Compound & Space group & System & Method & Remark & Energy of substitution [eV] \\
\hline
HfSTe & No. 11 & S-site N (N$_{S}$), substituted fraction x = 1/8 & PET-OMAD-S+D3(BJ) (machine-learned potential) & - & 0.61 \\
Cd3Tl2Sb3 & P-1 & Al substituting for Cd (3-fold site), 1 in 12 & r2SCAN+D4+SOC & doubtful: it includes the strain energy of another functional's geometry & 0.49 \\
L21 TiCu$_2$Al & - & Cu-site Pt (Pt$_{Cu}$), substituted fraction x = 1/16 & LDA & doubtful: it includes the strain energy of another functional's geometry & -1.61 \\
Ca$_2$MgPt$_4$Al$_3$ & No. 115 & Mg-site Cd (Cd$_{Mg}$), substituted fraction x = 1/4 & GGA-PBEsol & - & 0.69 \\
Hf$_3$Zr$_2$N$_5$ & No. 139 & N-site C (C$_{N}$) (next to 1 Hf and 5 Zr), substituted fraction x = 1/25 & MACE-MPA-0 (machine-learned potential) & - & 1.21 \\
PtPdSn$_4$ & No. 123 & Pt-site Cu (Cu$_{Pt}$), substituted fraction x = 1/4 & r²SCAN & - & 1.55 \\
lanthanum orthoantimonate (LaSbO$_4$) & No. 15 & La-site Sr (Sr$_{La}$), substituted fraction x = 1/8 & GGA-PBEsol & - & 3.81 \\
FeCo$_3$Ga$_4$ & No. 123 & Ga-site Si (Si$_{Ga}$) (next to 4 Co and 4 Fe), substituted fraction x = 1/16 & PET-OMat-S (machine-learned potential) & - & -0.67 \\
Hf2ZrIrN & Cmcm & Pb substituting for Ir, 1 in 6 & r²SCAN & doubtful & 2.69 \\
Ca2MgO3 & Immm & S substituting for O (site 2 of 2), 1 in 15 & HSE & - & 2.95 \\
Sc$_2$Ir$_2$O$_7$ & No. 227 & Ir-site Cr (Cr$_{Ir}$), substituted fraction x = 1/8 & r²SCAN & doubtful: the cells may be in different spin or electronic states, so their differences needn't come from the stated change & -4.34 \\
LaIrAl$_6$ & No. 123 & La-site Y (Y$_{La}$), substituted fraction x = 1/4 & GGA-PBEsol & - & 0.47 \\